First-principles data

| formula | space group | theory | result |
|---|---|---|---|
| Zr₂AgZn | P4/mmm, #123 | r2SCAN | partial DOS of Zr 4d states at E_F per eV and Zr atom 1.29; partial DOS of Ag 4d states at E_F per eV and Ag atom 0.083; partial DOS of Zn 3d states at E_F per eV and Zn atom 0.021 |
| iridium disulphide (IrS₂) | P1̄, #2 | r2SCAN+rVV10 | ω_p 0.26 eV; rms electron group velocity at E_F 1.69 ×10⁵ m/s; lowest Drude plasma frequency 0.16 eV; maximum plasma frequency 0.31 eV |